Calculated properties

Crystal  Case  Method  Work function [eV]
Cr1 P1 Pd1  (101̄0) surface slab, ~11 Å thick, outermost Cr replaced by Mn  DFT-HSE06  4.03